Computed values

With r²SCAN, we obtain for Ru$_{3}$Co$_{2}$(10$\bar{1}$0) surface in P$\bar{3}$m1 (4.6 Å thick film) (remark: doubtful) a work function of 4.84 eV.
Calculations on lithium incorporated on the scandium sublattice (LiSc) in wolframite-type ScTaO$_{4}$ (1 of 4 replaced) with HSE (remark: doubtful: the run may have ended in a false, metastable or unconverged electronic or spin state) yield a net spin moment of the cell of 2 μB.